* Nb8PdSi2Sb4 in No. 121: DFT-r2SCAN 4d-projected local density of states at the Fermi level per eV per niobium atom 0.77, 4d-projected local density of states at the Fermi level per eV per palladium atom 0.20, 3p-projected local density of states at the Fermi level per eV per silicon atom 0.12, 5s-projected local density of states at the Fermi level per eV per antimony atom 0.016, 5p-projected local density of states at the Fermi level per eV per antimony atom 0.13
* Zr6NbPd5 in No. 71: DFT-r2SCAN electric field gradient (EFG) Vzz at niobium nuclei -0.57 ×10²¹ V/m², η of the EFG at Nb 0.24, size of the Nb NMR quadrupolar coupling CQ 4.37 MHz, frequency of the uppermost Nb NQR line 0.726 MHz
* CsMoF6 in No. 71: r2SCAN+U saturation magnetization 0.049 T
* RhIrPt2 in No. 99, 193Ir Mössbauer resonance: DFT-r2SCAN Ir isomer shift δ (vs. Ir metal) 0.12 mm/s
* Sc2Ru6BC in Fm-3m: DFT-r2SCAN electric field gradient (EFG) Vzz at scandium nuclei 0.00 ×10²¹ V/m², electric field gradient (EFG) Vzz at ruthenium nuclei -10.9 ×10²¹ V/m², η of the EFG at Ru 0.00, size of the Ru NMR quadrupolar coupling CQ 121 MHz, frequency of the uppermost Ru NQR line 36.4 MHz, electric field gradient (EFG) Vzz at boron nuclei 0.00 ×10²¹ V/m²
* EuMg2Si2 in No. 139: DFT-r2SCAN ωp 3.16 eV, rms electron group velocity at EF 4.41 ×10⁵ m/s, ρ0λ product 23.8 ×10⁻¹⁶ Ω m², ωp,min 2.87 eV, maximum plasma frequency 3.66 eV, electrical resistivity times electron mean free path (ρ·λ) for transport along the best axis 17.1 ×10⁻¹⁶ Ω m²
* WNi2Rh3 in No. 65: DFT-r2SCAN ΔEf -0.12 eV/atom
* SbOF in Pnma: r2SCAN+SOC SOC-induced valence-band spin splitting 0.00 meV, VB spin-splitting coefficient α 0.00 eV Å, CB spin splitting 0.00 meV, coefficient α of the linear-in-k spin splitting in the conduction band 0.00 eV Å
* Sc2Zr2CBi2 in No. 139: DFT-r2SCAN (remark: metallic, and in good metals electrons carry most of the heat) bulk modulus divided by modulus of rigidity 2.46, longitudinal acoustic velocity 4.11 km/s, transverse sound velocity 2.11 km/s, vm 2.36 km/s, Debye temperature θD 250 K, κL,min 0.59 W/m·K
* LaCu4Ga in No. 65: DFT-r2SCAN Ga 4s orbital occupancy per atom 1.3, gallium 4s band centre (filled states only, Fermi level at zero) -6.74 eV, Ga 4p orbital occupancy per atom 2.7, gallium 4p band centre (filled states only, Fermi level at zero) -3.01 eV
* Pd8In2S in No. 71: DFT-r2SCAN electronic DOS at the Fermi energy 0.45 per eV per atom
* SrLaPd2As2 in No. 164: DFT-r2SCAN absorption cross section per particle volume (C_abs/V) for a small sphere immersed in water, 400 to 700 nm 17 μm²/μm³, absorption cross section per particle volume (C_abs/V) for a small sphere immersed in water, 700 to 1350 nm 8.0 μm²/μm³
* MgAu2F8 in No. 14: DFT-r2SCAN elastic stiffness C46 1.7 GPa
* KUSe2Cl in No. 11: r2SCAN+rVV10 calculated E_gap with SO coupling 0.46 eV
* MgRh4Zn2Ga in No. 123: DFT-r2SCAN average volume per atom 13.6 Å^3/atom
* Ti6C3O2N in No. 12: DFT-r2SCAN intensity reflection coefficient at 450 nm 25 %, intensity reflection coefficient at 550 nm 33 %, intensity reflection coefficient at 633 nm 57 %, intensity reflection coefficient at 650 nm 61 %
* Al5O3N3 in No. 25: DFT-r2SCAN hole eff. mass (a direction) 0.92 mₑ
* NaZnBe2F8 in No. 12: DFT-HSE06 magnitude of the largest F magnetic moment within atomic spheres 0.22 μB, magnitude of the largest Zn magnetic moment within atomic spheres 0.14 μB
* FeRh2Pt in No. 25: DFT-r2SCAN ε2 at 3 eV excluding the intraband (Drude) term 15, ε2 at 5 eV excluding the intraband (Drude) term 5.3
* NaInGeSe4 in I-4: r2SCAN+rVV10 electric field gradient (EFG) Vzz at sodium nuclei 0.84 ×10²¹ V/m², η of the EFG at Na 0.00, size of the Na NMR quadrupolar coupling CQ 2.12 MHz, frequency of the uppermost Na NQR line 1.06 MHz, electric field gradient (EFG) Vzz at indium nuclei 12.2 ×10²¹ V/m², η of the EFG at In 0.00
* Ta4ZnSi in No. 124: DFT-r2SCAN real part of the dielectric function at 633 nm 4.5, optical dielectric constant (imaginary part, 633 nm) 24
* Ag3Zn4Al4 in No. 2: DFT-r2SCAN elastic stiffness C44 23.0 GPa, elastic stiffness C55 35.8 GPa, elastic stiffness C66 24.1 GPa, elastic stiffness C14 -1.0 GPa, elastic stiffness C15 10.1 GPa, elastic stiffness C16 3.7 GPa
* C12H11ClN4O in No. 2: r2SCAN+rVV10 average volume per atom 9.7 Å^3/atom
* CdIrCl6 in No. 5: r2SCAN+rVV10 (remark: elastically unstable) theoretical density 4.41 g/cm3
* KAlO2 in Pbca: DFT-r2SCAN convex hull distance ΔE_hull 0.0 meV/atom, crystal binding energy relative to isolated atoms 5.34 eV/atom, theoretical density 2.86 g/cm3
* Sr7CaPd2O12 in R32: r2SCAN+SOC band gap Eg including spin-orbit coupling (r2SCAN) 2.11 eV
* BaLaCrO4 in I4mm: r2SCAN+U elastic stiffness C11 265 GPa, elastic stiffness C12 76.7 GPa, elastic stiffness C13 89.6 GPa, elastic stiffness C33 252 GPa, elastic stiffness C44 64.2 GPa, elastic stiffness C66 78.8 GPa
* Sr2CaAu4Al3 in No. 115: DFT-r2SCAN ε2 at 0.5 eV excluding the intraband (Drude) term 80, ε2 at 0.75 eV excluding the intraband (Drude) term 73, ε2 at 1 eV excluding the intraband (Drude) term 35, ε2 at 1.25 eV excluding the intraband (Drude) term 27, ε2 at 1.5 eV excluding the intraband (Drude) term 25, ε2 at 2 eV excluding the intraband (Drude) term 12
* NaYP2S6 in P-1: DFT-r2SCAN hydrostatic bulk modulus 28.1 GPa
* ordered Hf0.5Ti0.5CuSn2 in No. 99, 119Sn Mössbauer resonance: DFT-r2SCAN average isomer shift relative to CaSnO3 or SnO2 1.86 mm/s
* Li2YBiTe4 in No. 10: r2SCAN+rVV10 average volume per atom 28.9 Å^3/atom
* Rb4SrMn3F12 in No. 229: r2SCAN+U Néel point 41 K, T_MFA 65 K, ΘCW -67 K, energy span of the magnon dispersion 6.7 meV, spin-wave velocity vsw (maximum) 2.6 km/s